When SiH(CH3)3* → Si(CH3)3* + H* on Ir(111) precovered with 7.8 CH3/nm² (1.03 nm² cell) is calculated with harmonic transition-state theory on RPBE//rev-vdW-DF2 (remark: the barrier may be too high, as the path starts above the reactants' lowest state; the layer rearranges into a higher form than its reference, and a lower one may exist; may be too fast, as any rise to the separated fragments isn't counted; the reactant is unbound in this method, so this means little), the log10 of the forward rate coefficient in s⁻¹ at 200 °C is -22.2, the log10 of the forward rate coefficient in s⁻¹ at 300 °C is -16.7 and the log10 of the forward rate coefficient in s⁻¹ at 400 °C is -12.8.

When the step CH3CH(CH3)OH* → CH3C(CH3)OH* + H* on hfac-precovered Rh(111) (1.3 hfac/nm²) (1.57 nm² cell, hfac: hexafluoroacetylacetonate) is calculated with harmonic transition-state theory on r2SCAN+rVV10//rev-vdW-DF2 (remark: the same calculation in rev-vdW-DF2 missed its lab check on clean surfaces' barriers; the slab's lower magnetic state isn't used; may be too fast, as any rise to the separated fragments isn't counted), the log10 of the forward rate coefficient in s⁻¹ at 200 °C is 4.0, the log10 of the forward rate coefficient in s⁻¹ at 300 °C is 5.6 and the log10 of the forward rate coefficient in s⁻¹ at 400 °C is 6.8.

When the reaction Ru(Me-amd)2(CO)2* → Ru(Me-amd)(CO)2* + Me-amd* on Ru(0001) precovered with 5.7 NH per nm² (1.59 nm² cell, Me-amd: N,N'-dimethylacetamidinate) is calculated with harmonic transition-state theory on r2SCAN+rVV10//rev-vdW-DF2 (remark: the same calculation in rev-vdW-DF2 missed its lab check on clean surfaces' barriers; may be too fast, as any rise to the separated fragments isn't counted), the log10 of the forward rate coefficient in s⁻¹ at 200 °C is 6.2, the log10 of the forward rate coefficient in s⁻¹ at 300 °C is 7.5, the log10 of the forward rate coefficient in s⁻¹ at 400 °C is 8.4 and the log10 of the reactive sticking probability at 300 °C, assuming no blocking by the layer is 0.0.

We ran harmonic transition-state theory on RPBE//rev-vdW-DF2 on CH3CH2I* → C2H5* + I* on Mo(110) precovered with 10.7 CO/nm² (1.12 nm² cell) (remark: the reactant is unbound in this method, so this means little) and found that its log10 of the forward rate coefficient in s⁻¹ at 200 °C is -1.9, its log10 of the forward rate coefficient in s⁻¹ at 300 °C is 0.8 and its log10 of the forward rate coefficient in s⁻¹ at 400 °C is 2.6.